First-principles data

Li2BrI in P4/mmm by DFT-LDA → calculated VBM–CBM gap 4.28 eV
CCl3F3Si in C2/m by r2SCAN+D4 → conduction-band effective mass 2.10 m_e
manganese monoboride in Cmcm by DFT-LDA (remark: doubtful: the pseudopotential, basis or grid may have caused an error) → highest spin moment of any atom 1.877 μB
CeAgAuGa2 in P4/nmm by SevenNet-0 (machine-learned potential) → volume 21.1 Å3/atom
Au5GaP in P4/mmm by DFT (r2SCAN) → N(E) within ~0.2 eV of EF 0.324 states/eV per atom
Al2TaC2 in Immm, at p = 4.5 GPa by r2SCAN+SOC → N(E) within ~0.2 eV of EF 0.335 states/eV per atom
AlSeCl in Pmmn by vdW-DF-cx → calculated lowest direct bandgap 1.566 eV
Mo3MnIr4 in Cmmm by PET-OMat-S (machine-learned potential) → lowest zone-centre optic mode frequency (negative when imaginary) 88.90 cm⁻¹
Nb4Sn3 in I4/mmm by PET-OMat-S (machine-learned potential) (remark: without LO-TO splitting) → highest-frequency Γ mode without LO–TO splitting 211 cm⁻¹
Rh5TlAl4 in P4/mmm, shear strain of +2.4% between the [100] and [001] directions by HSE03 → N(E) within ~0.2 eV of EF 0.223 states/eV per atom, E(ε) − E(0) 1.308 meV per atom, shearing stress (τ) 1.249 GPa
La2Mo2C3 in C2/m by DFT (r2SCAN) → formation energy -0.33 eV atom⁻¹
zirconium orthogermanate in C2/m by DFT (r2SCAN) (remark: doubtful) → conduction-band effective mass 0.58 m_e